First-principles data

| Crystal | Symmetry | Case | Functional | Result |
|---|---|---|---|---|
| SrPbAsI | Pmm2 | at 2 GPa | DFT (PBEsol) | distance from I to its farthest first-shell neighbor 3.126 Å; volumetric change -8.494 % |
| Ti2Cl3I3 | Pm | +2.25% uniaxial strain along [010] | PBE+D3(BJ) | distance from I to its farthest first-shell neighbor 2.817 Å; mean lateral strain ε_lat -0.434 % |
| Pb2Cs2Br5I | Cmmm | - | DFT (PBEsol) | distance from I to its farthest first-shell neighbor 3.132 Å |
| In4Sb3I3 | P2/m | -1.5% biaxial strain in the (001) plane | DFT (PBEsol) | distance from I to its farthest first-shell neighbor 3.210 Å; lattice strain perpendicular to the (001) planes 0.887 % |
| BeIBr | Ima2 | -2.4% biaxial strain in the (001) plane | r2SCAN+D3(BJ) | distance from I to its farthest first-shell neighbor 2.408 Å; lattice strain perpendicular to the (001) planes 2.126 % |
| MgCaAsI | Pmm2 | +1.5% biaxial strain in the (001) plane | DFT (PBEsol) | distance from I to its farthest first-shell neighbor 3.133 Å; lattice strain perpendicular to the (001) planes -2.177 % |
| InAuI4 | C2/m | at 3 GPa | PBE+D3(BJ) | distance from I to its farthest first-shell neighbor 3.020 Å; volumetric change -10.84 % |
| orthorhombic BaI2 | Pnma | +3% biaxial strain in the (001) plane | DFT (PBE) | distance from I to its farthest first-shell neighbor 3.716 Å; lattice strain perpendicular to the (001) planes -2.255 % |
| InI (indium monoiodide) | Cmcm | at 1.5 GPa | r2SCAN meta-GGA | distance from I to its farthest first-shell neighbor 3.401 Å; volumetric change -7.508 % |
| InTl2I3 | Cmmm | at 3 GPa | DFT (PBEsol) | distance from I to its farthest first-shell neighbor 3.465 Å; volumetric change -9.556 % |
| PdSbI | Pca21 | -4.5% biaxial strain in the (001) plane | PBE+D3(BJ) | distance from I to its farthest first-shell neighbor 3.136 Å; lattice strain perpendicular to the (001) planes 7.376 % |
| ZrTiI8 | C2 | -1.5% biaxial strain in the (100) plane | r2SCAN+D3(BJ) | distance from I to its farthest first-shell neighbor 3.019 Å; lattice strain perpendicular to the (100) planes 0.599 % |